Computed values

* PaRu intermetallic (No. 221): DFT (PBE) density 13.78 g/cm³, energy above competing phases 251 meV/atom, cohesive energy 7.19 eV/atom, states at Fermi level 1.69 per eV per atom
* system of composition CF2I(CH3): VASP (PBE-MBD) lattice energy 41.4 kJ/mol, density 2.59 g/cm³